DFT results

Within SevenNet-0 (machine-learned potential), zircon-type LuVO4 (I41/amd) (+1% uniaxial strain along [110], other dimensions held) is found to have a strain energy of 0.710 meV/atom and an applied uniaxial stress (σ > 0 for tension) of 1.721 GPa.
Hf2Ti2In (Pmmm) (+2% biaxial strain in the (001) plane) was studied in r2SCAN meta-GGA (remark: doubtful), where its strain energy equals 7.644 meV/atom.
sodium oxide (Na2O) (Fd-3m) ((111) in-plane biaxial strain of +2%, no out-of-plane cell relaxation) was studied in r2SCAN meta-GGA, where its strain energy equals 3.463 meV/atom and its average of the two in-plane principal stresses (tension taken as positive) equals 0.655 GPa.
cubic Mn3Ga (Fm-3m) (+2% biaxial strain in the (111) plane) was studied in DFT (PBEsol), where its strain energy equals 9.636 meV/atom and its average of the two in-plane principal stresses (tension taken as positive) equals 6.791 GPa.